compound; symmetry; case; theory; remark; γ_surf [J/m^2]
ThLa2; Immm, no. 71; (031) facet; r2SCAN+rVV10; -; 0.98
Ti3GeN2; P63/mmc, no. 194; (10-10) facet; DFT (r2SCAN); -; 1.60
Ca2BiNbO6; R3; (0001) surface; DFT (r2SCAN); -; 0.98
Tl2Ba5Mn5S12O48; P1, no. 1; (11-1) facet; r2SCAN+U; may be polar; 0.45
Fe3Ni; Cmmm; (110) surface; DFT (r2SCAN); -; 2.54
N6H24Rb3TlMg9RuF30; P1, no. 1; (100) facet; DFT (r2SCAN); -; 0.50
AuPd2Ti3BN2; P3m1, no. 156; (0001) facet; DFT (r2SCAN); -; 1.01
Cs3YAs2; Ibam; (010) surface; DFT (r2SCAN); -; 0.16